Computed values

At the PBEsol ΔSCF on r²SCAN+rVV10 geometries level, a surface Ru atom (bonded to 6 Al and 4 Ru, and to Cl of the adsorbate; 0.1 Å above the adsorbate-free surface's top heavy atom; one of 2 alike) beside intact adsorbed SiCl4 on clean RuAl(110) (areal coverage of 1.00 per square nanometer) (remark: its lab check passed, but had no case like this; at best metastable, as a reacted form is lower) shows a core-level Ru 3d5/2 binding-energy shift (relative to the substrate's own line) of 0.00 eV.